First-principles data

AcBiO2Se (#8) by DFT-HSE06 → computed minimum vertical gap between the valence and conduction bands 2.64 eV
Li2ZnMo2N4 (#160) by DFT-r2SCAN → E_f -0.62 eV atom⁻¹
BaI4 (Cmcm) by r2SCAN+rVV10 → atomic volume 42.6 A^3/atom
NiSi2P3 (Cmc21) by DFT-r2SCAN → density 3.34 g/cm³, formation energy ΔEcp relative to the most competing phases 52 meV atom⁻¹, cohesive energy Ec 4.29 eV atom⁻¹, electronic density of states at the Fermi level N(EF) 0.41 per eV per atom
Cs3PO2S2 (Pnma) by r2SCAN+rVV10 → magnetization M 0.00 μB per atom
TlAgHfTe3 (Cmcm) by DFT-HSE06 → computed electronic band gap 0.56 eV
Th2Pb (I4/mcm) by isotropic Eliashberg theory in r2SCAN → Tc (iso. Eliashberg, r2SCAN) 0.0 K
rammelsbergite (NiAs2) by r2SCAN+rVV10 → magnetization M 0.00 μB per atom
BiTaO2F4 (#62) by DFT-r2SCAN → magnetization M 0.00 μB per atom
MgCoAs (#129) by DFT-r2SCAN → density 5.71 g/cm³, formation energy ΔEcp relative to the most competing phases 104 meV atom⁻¹, cohesive energy Ec 3.49 eV atom⁻¹, electronic density of states at the Fermi level N(EF) 0.43 per eV per atom
RaBaCu4As4 (#65) by DFT-r2SCAN → E_f -0.58 eV atom⁻¹
half-Heusler YPdSb (F-43m) by HSE06 with spin-orbit coupling → HSE06 overall share of conduction-band-edge spins along a single axis 33 %, difference between the minimum direct gap and the fundamental gap (HSE06+SOC) 0.79 eV, valley splitting energy at the top of the valence band with the HSE06 hybrid functional 0.000 meV, margin of the split-off energy over the gap with the coupling in HSE06 0.02 eV
LiIn3Bi (#107) by r2SCAN+rVV10 → computed electronic band gap 0.00 eV
Y2HS2 (P63/mmc) by r2SCAN+rVV10 → density 4.60 g/cm³, formation energy ΔEcp relative to the most competing phases 77 meV atom⁻¹, cohesive energy Ec 5.37 eV atom⁻¹, electronic density of states at the Fermi level N(EF) 0.35 per eV per atom
CsUO3I (Cmcm) by DFT-r2SCAN → density 5.62 g/cm³, formation energy ΔEcp relative to the most competing phases -9 meV atom⁻¹, cohesive energy Ec 5.41 eV atom⁻¹
KAg2As (#139) by r2SCAN, of the electrons alone, at long wavelengths → birefringence 0.796
LaLuHg2 (#225) by DFT-PBE → magnetization M 0.00 μB per atom
LiIr(SO4)2 (C2/m) by DFT-HSE06 → computed minimum vertical gap between the valence and conduction bands 3.66 eV, bandgap calculated with spin–orbit coupling (SOC) 3.62 eV
InSn2Br5 (I4/mcm) by DFT-r2SCAN → atomic volume 32.2 A^3/atom
Zr2GaN (#194) by DFT-r2SCAN → intrinsic resistivity at 300 K 29.1 μΩ cm
stibnite Sb2S3 (Pnma), no spin by r2SCAN+rVV10 → E_f -0.32 eV atom⁻¹ [measured: Sb2S3 (Pnma): formation enthalpy -36 kcal/mol (298 K)]
Na2Sn2O3 (#5) by DFT-r2SCAN → computed electronic band gap 1.96 eV
ordered NaBeAs0.5P0.5 (#51) by DFT-r2SCAN → computed minimum vertical gap between the valence and conduction bands 1.69 eV
KBrCl2 (#61) by DD-RSH-CAM with spin-orbit coupling → computed electronic band gap 5.58 eV